DFT results

According to HSE06 (partly with r2SCAN force constants) + T-matrix and Boltzmann transport, vanadium at the Ga position in monoclinic Ga2O3 (octahedrally coordinated Ga site, q = +2, defect density 1e20 cm⁻³, without phonon-carrier scattering, orientation-averaged) (remark: the same calculation in r2SCAN missed its lab check on dopants that give free carriers; the defect's scattering is probably a little low; the change in the bonds probably reaches beyond the atoms calculated) has a κph at 300 K for a 20 nm phonon-boundary scattering length of 4.83 W/m-K, a κph at 300 K for a 100 nm phonon-boundary scattering length of 7.22 W/m-K and a κph at 300 K for a 1000 nm phonon-boundary scattering length of 10.5 W/m-K.
According to r2SCAN ΔSCF on HSE06 geometries, a Hf atom (bonded to 6 O at 2.04 to 2.21 Å; 4.6 Å from the defect's centre; 0.1 Å into the amorphous InGa3Zn2O8 from the interface) at an O vacancy with added N (charge +5; 0.3 Å into the amorphous InGa3Zn2O8 from the interface) in a stack of amorphous HfO2 on amorphous InGa3Zn2O8 (remark: atoms' shifts narrowly missed their lab check; one small model of the interface; includes a wider rearrangement of the stack; atoms move off their sites; the frozen core made Hf's shifts 21% too large in test molecules) has a XPS binding-energy shift of Hf 4f from the same atom's defect-free value of 1.07 eV.
At the transition-state theory on rev-vdW-DF2//r2SCAN+rVV10 level, the reaction N-H* + NiCp2 → N-Ni(C5H5)* + CpH (first ligand exchange) on β-Si3N4(0001) with 6.0 NH2 and 6.0 NH per nm² (1.50 nm² cell) (remark: r2SCAN+rVV10 missed its lab check on barriers; a second program differs on some of this step's energies) shows a log₁₀ of the first-order rate constant for reaction from the adsorbed state, in s⁻¹, at 100 °C of -9.8, a log₁₀ of the first-order rate constant for reaction from the adsorbed state, in s⁻¹, at 200 °C of -5.1, a log₁₀ of the first-order rate constant for reaction from the adsorbed state, in s⁻¹, at 300 °C of -2.0 and a log₁₀ of the first-order rate constant for reaction from the adsorbed state, in s⁻¹, at 400 °C of 0.2.
At the PBEsol ΔSCF on HSE06 geometries level, an added F atom (bonded to 1 Si at 1.59 Å; 0.8 Å into the amorphous SiO2 from the Si/SiO2 interface at the channel's upper face) at a Si dangling bond (backed by two Si and one O) with added F (charge 0; 0.2 Å into the amorphous SiO2 from the Si/SiO2 interface at the channel's upper face) in a stack of HfO2 on Si(001) with a nitrided SiO2 interfacial layer (remark: atoms' shifts narrowly missed their lab check; one small model of the interface) shows a F 1s peak position in binding energy (zero at the Si VBM, one-point experimental calibration) of 685.57 eV.
According to DD-PBE0 on HSE06 geometries, N on O's site next to Y on Zr's site in ZrSiO4 (I41/amd) (charge 0, spin 1, about Cs symmetry, nucleus: N with 1 Si at 1.78 Å, 1 Zr at 2.26 Å and 1 Y at 2.69 Å, part of the defect and with the most spin) has an a_iso(¹⁴N) of 19.3 MHz, an axial part b of the ¹⁴N hyperfine interaction (A∥ = a_iso + 2b) of -21.0 MHz, a ¹⁴N NQCC of -5.41 MHz and a ∫(ρ↑ − ρ↓) dV over the atom's Voronoi cell of 1.701 electrons.
At the transition-state theory on rev-vdW-DF2 with r2SCAN+rVV10's prefactor level, a single Pt adatom on 4H-SiC(0001), with one H on each top Si atom (remark: the same calculation in r2SCAN+rVV10 missed its lab check on barriers; it has partly or wholly broken a bond of the surface) shows a hopping rate per path in the easiest direction at 25 °C of 1e+08 s⁻¹, a hopping rate per path in the easiest direction at 100 °C of 7.6e+08 s⁻¹, a hopping rate per path in the easiest direction at 250 °C of 7.3e+09 s⁻¹ and a hopping rate per path in the easiest direction at 400 °C of 2.6e+10 s⁻¹.
At the HSE06 on r2SCAN+rVV10 geometries level, a bilayer of α-In2Se3-type In2S3 (fourfold side down) on α-In2Se3-type In2S3 (fourfold side up) in AcBbA BcCaB stacking (at +2% biaxial strain, sites lettered from the bottom, anions in capitals) (remark: not checked against measurements; a layer's own planes slip at some shifts, so it may keep its form only by symmetry) shows an atom-averaged electrostatic potential of the upper layer minus that of the lower layer of 41.1 mV.
According to ωB97X-D3(BJ), the transition state of the gas-phase reaction CoCp2 + Si(OH)3(Si(OH)3) → Co(Si(OH)3)Cp + Si(OH)3(cyclo[CHCHCHCHCH]) (quartet path; second reactant: a molecular model of an oxygen vacancy, which is an Si-Si bond; surface modeled: silica) (remark: another of the model's groups binds in the highest saddle, which may lie too low) has a length of the breaking Co–C bond of 2.24 Å, a bond order (Mayer) of the Co–C bond undergoing cleavage of 0.99, a breaking Si-Si bond distance of 2.92 Å, a Mayer bond order of the scissile Si–Si bond of 0.30, a bond-forming Co···Si distance of 2.43 Å and a Mayer bond order of the incipient Co···Si bond of 0.68.
At the PBEsol ΔSCF on r2SCAN+rVV10 geometries level, an O atom (bonded to C, and to Cu of the surface) of intact adsorbed HCOOH on bare Cu2O(111) (coverage 0.81 per nm²) (remark: its lab check passed, but had no case like this; another termination may be more stable; the surface is metastable, as it has a lower form; partly dissociated, with a bond stretched by over 18%; includes a rearrangement of the slab) shows an EB(O 1s) (adsorbate-free surface E_vac = 0, calibrated to one experimental line) of 537.86 eV and an O 1s core-level shift with respect to the substrate line of 1.85 eV.
According to r²SCAN, a nearest-neighbor Be_{Ga}–Be_{Ga} pair in wurtzite GaN (charge -1, Cs symmetry, local vibrational mode: the 7th highest of 9, in a phonon gap) has a normalized kinetic energy distribution (KED) weight in the mode for a neighboring N atom 1.70 Å away from the defect's Be of 0.29, a fraction of the mode's kinetic energy on the defect Be atom that is closer to its nearest N of 0.24, a normalized kinetic energy distribution (KED) weight in the mode for a neighboring N atom 1.71 Å away from the defect's Be of 0.21, a normalized kinetic energy distribution (KED) weight in the mode for a neighboring N atom 1.72 Å away from the defect's Be of 0.04 and an inclination to the crystallographic c axis of the motion of whichever defect Be is nearer to its closest N of 77 °.
According to rev-vdW-DF2//r2SCAN+rVV10, the etch step (*O)2SiF(OH) + HF(g) + NH3(g) → (*O)2SiF2 + H2O(g) + NH3(g) (HF replacing OH, with NH3 as the proton's relay) on α-quartz SiO2(0001) with 9.7 geminal silanols per nm² (1.44 nm² cell) (remark: r2SCAN+rVV10 missed its lab check on barriers; a higher saddle may lie on the way; a proton is already shared or passed in the adsorbed state; the saddle covers only a later part of the step; the saddle may be that of another motion) has an activation energy from the adsorbed state of 0.83 eV.
According to r2SCAN+rVV10//rev-vdW-DF2, the elementary step MoO2F2* + Zn* ⟶ MoO2F* + ZnF* on Zn-precovered Mo(110) at 14.3 Zn per nm² (surface cell area 1.12 nm²) (remark: the same calculation in rev-vdW-DF2 missed its lab check on clean surfaces' barriers; the clean surface's value is doubtful; the barrier may be too low, as DFT didn't follow the whole path; only an estimate, as no saddle converged) has a ΔETS relative to the clean surface (gas-phase reference for both) of 2.97 eV.
According to rev-vdW-DF2, interstitial O in the subsurface of Ni/Si-terminated NiSi(010) (lattice parameters ordered b < a < c, 1.7 atoms nm⁻² O, minimum-energy site 2.15–4.3 Å into the slab) (remark: metastable, as a structure with a displaced host atom lies lower) has a signed vertical distance of O above the clean slab's top atoms of -3.11 Å, a shortest d(O–Si) of 1.71 Å, a shortest d(O–Ni) of 2.02 Å and a Bader charge on O of -1.49 e.
At the PBEsol on HSE06 geometries level, a nearest-neighbor Cu_{i}–Sn_{Si} pair in diamond cubic Si (charge 0, spin 1/2, about C2v symmetry, nucleus: Si with 4 Si at 2.34 to 2.36 Å, 4.77 Å from the atom with the most spin, mean of 2 alike) (remark: probably depends on the cell's size) shows a ∫(ρ↑ − ρ↓) dV over the atom's Voronoi cell of 0.019 electrons.
At the DD-PBE0 on HSE06 geometries level, a nearest-neighbor P_{In}–C_{P} pair in zinc-blende InP (charge 0, spin 1/2, about Cs symmetry, nucleus: In with 4 P at 2.56 to 2.58 Å, 2.58 Å from the atom with the most spin) (remark: the isotropic part lacks core polarization) shows a ¹¹⁵In isotropic hyperfine constant of 234 MHz and an anisotropic ¹¹⁵In hyperfine interaction constant b (A∥ = a + 2b) of 11.9 MHz.
At the GGA-PBEsol level, Re segregant at the Ta-terminated Cu(111)/WC-type TaN(0001) coincidence interface (one solute per 0.66 nm² of interface, lattice-matched at 4:3 surface cells with a 30° twist, mismatch strain of -0.6% and -0.6% taken up by TaN) (remark: the same calculation in r2SCAN missed its lab check; an idealized interface, with no sites tried inside the TaN; the conductor would break within itself first) shows an effect of solute on work of separation, per solute atom, Rice-Wang (positive = cohesion-enhancing, negative = embrittling), Cu-side fracture surface carrying the solute of 1.37 eV.